Calculated properties

Q: What does r2SCAN+rVV10 with PBEsol's Born charges and ε∞ give for a NaCl-type MgO–ZnO superlattice with (110) orientation (2 and 2 cation planes in turn, stress-free, space group Pmmn, pseudocubic axes a ≤ b, single domain at 0 K and fixed strain) (remark: not checked against measurements; r2SCAN+rVV10 misses the rise in permittivity seen in real (Be,Mg)O films)?
A: The lowest principal static permittivity is 13.7, the middle principal static permittivity is 14.3 and the highest principal static permittivity is 16.2.

Q: What does r2SCAN+rVV10 with PBEsol's Born charges and ε∞ give for perovskite (SrHfO3)_8 containing 4 substitutional Sn at Hf positions (one stress-free quasi-random supercell, space group: P-1, pseudocubic axes: a ≤ b ≤ c, single domain, temperature: 0 K, strain: fixed) (remark: this method missed its lab check)?
A: The lowest principal static permittivity is 18.8, the middle principal static permittivity is 20.3 and the highest principal static permittivity is 22.2.

Task: estimate the r2SCAN+rVV10 with PBEsol's Born charges and ε∞ result for rutile-structured TiO2 with 1 gadolinium substituted for titanium and 1 interstitially incorporated hydrogen per 16 formula units (lowest-energy ordering found, stress-free lattice, symmetry P1, ideal rutile axes chosen so that a ≤ b, single domain, mechanically clamped response at 0 K) (remark: this method missed its lab check; the rutile cell can't hold a distortion that may lower it; the cell is polar, so this may be a frozen ferroelectric's response; undoped rutile TiO2 comes out much too soft).
Answer: lowest principal static permittivity 123, middle principal static permittivity 178 and highest principal static permittivity 219